Computed values

According to r2SCAN+rVV10, orthorhombic Sn₂In₂KBr₇ (Imm2) has an electrons per atom (filled shells, K 3p) of 6.0, a band centre from the valence band top (filled shells, K 3p) of -13.99 eV, an electrons per atom (filled shells, In 5s) of 1.8, a band centre from the valence band top (filled shells, In 5s) of -3.14 eV, an electrons per atom (filled shells, In 5p) of 0.9 and an electrons per atom (filled shells, Sn 5s) of 1.8.

At the r2SCAN+rVV10 level, trigonal Ta₃Te₂S₄ (P3m1) shows a hydrostatic bulk modulus of 34.4 GPa.

According to r²SCAN, monoclinic Nb₃TaN (P2/m) has an elastic constant (C44) of 90.7 GPa, an elastic constant (C55) of 112 GPa, an elastic constant (C66) of 74.4 GPa, an elastic constant (C15) of -6.4 GPa, an elastic constant (C25) of 17.0 GPa and an elastic constant (C35) of -3.2 GPa.

According to r2SCAN+rVV10, C5H6O6U (P21/c) has a bulk over shear modulus of 2.11, a longitudinal sound speed of 3.10 km/s, a transverse sound speed of 1.67 km/s, a mean sound speed of 1.87 km/s, a Debye temperature of 254 K and a minimum lattice thermal conductivity of 0.75 W/(m K).

According to r2SCAN+rVV10, Cs2PuSe3 (C2/c) has an electrons per atom (filled shells, Cs 5p) of 6.0, a band centre from the valence band top (filled shells, Cs 5p) of -8.29 eV, an electrons per atom (filled shells, Pu 6d) of 2.5, an electrons per atom (filled shells, Pu 5f) of 5.0, a band centre from the valence band top (filled shells, Pu 5f) of -1.47 eV and an electrons per atom (filled shells, Se 4p) of 4.7.

According to r2SCAN shifted to the HSE06 gap + SOC, monoclinic BiYTl₂S₄ (P2/m) has a computed onset above band gap of 0.41 eV, an onset of direct absorption at 10 per μm of 2.02 eV, a direct absorption at 589 nm of 13 per μm and an efficiency of an ideal solar cell 0.5 μm thick by direct absorption of 19.1 %.

According to r²SCAN, Na3CaB5O10 (P-1) has an electron mass (at 18° from the normal to the bc plane) of 0.50 m_e, an electron mass (at 30° from [11−1]) of 0.56 m_e and an electron mass (at 20° from c) of 0.68 m_e.

According to r2SCAN+rVV10, C15H16O3S (Pc) has an electrons per atom (filled shells, S 3p) of 2.8 and a band centre from the valence band top (filled shells, S 3p) of -4.86 eV.

According to r²SCAN, LaGa2Al2 (I4/mmm) has a width of hyperbolic range of 0.00 eV and a mean interband ε2 from 800 to 2500 nm of 36.

At the r2SCAN+rVV10 level, triclinic C₈H₁₆Ag₂N₈Pt (P1̄) shows a computed least direct gap with spin-orbit coupling of 2.55 eV.

According to r2SCAN+rVV10, orthorhombic Ag₂BaSbTe₄ (I222) has a mean interband ε2 from 800 to 2500 nm of 6.7.

At the r²SCAN level, CaRh3GaSn (P-6m2) shows a plasma frequency of 5.11 eV, a rms Fermi velocity of 6.14 ×10⁵ m/s, a resistivity times mean free path of 12.7 ×10⁻¹⁶ Ω m², a lowest plasma frequency of 2.82 eV, a highest plasma frequency of 7.90 eV and a resistivity times mean free path along best axis of 5.73 ×10⁻¹⁶ Ω m².

According to r²SCAN, TiAgIn2 (P4/mmm) has a plasma frequency of 3.25 eV, a rms Fermi velocity of 4.87 ×10⁵ m/s, a resistivity times mean free path of 24.4 ×10⁻¹⁶ Ω m², a lowest plasma frequency of 2.90 eV, a highest plasma frequency of 3.86 eV and a resistivity times mean free path along best axis of 18.0 ×10⁻¹⁶ Ω m².

According to r²SCAN, orthorhombic Ga₃NiY₂ (Pmm2) has an electrons per atom (filled shells, Ga 4p) of 2.3 and a band centre from the Fermi level (filled shells, Ga 4p) of -2.63 eV.

According to r²SCAN, monoclinic V₂AgO₆H (C2/c) has a nearest neighbours (O–H) of 1.20 Å, a nearest neighbours (V–O) of 1.62 Å and a nearest neighbours (Ag–O) of 2.24 Å.

At the r²SCAN level, monoclinic Mn₈Hf₃Sc (Cm) shows a mean Bader charge (Sc) of 1.46 e, a mean Bader charge (Hf) of 1.12 e and a mean Bader charge (Mn) of -0.60 e.